NiCl2 adspecies on the Al termination of Ni2Al3(10-11) / detailed balance with unit sticking on optB88-vdW//rev-vdW-DF2 (remark: the same calculation in rev-vdW-DF2 missed its lab check on binding energies) / log10 of the desorption rate constant in s⁻¹ (200 °C) -41.6 / log10 of the desorption rate constant in s⁻¹ (300 °C) -31.4 / log10 of the desorption rate constant in s⁻¹ (400 °C) -24.3
Al(C2H5)Cl2 on Al/Cu-terminated θ-CuAl2(101) / detailed balance with unit sticking on optB88-vdW//rev-vdW-DF2 (remark: the same calculation in rev-vdW-DF2 missed its lab check on binding energies) / log10 of the desorption rate constant in s⁻¹ (200 °C) 1.5 / log10 of the desorption rate constant in s⁻¹ (300 °C) 4.2 / log10 of the desorption rate constant in s⁻¹ (400 °C) 6.1